(100) SnIn₄Te₅ surface [I4/mmm], slab thickness = 6.6 Å
functional: DFT-HSE06
remark: doubtful: it includes the strain energy of another functional's geometry
specific surface energy: 0.30 J/m2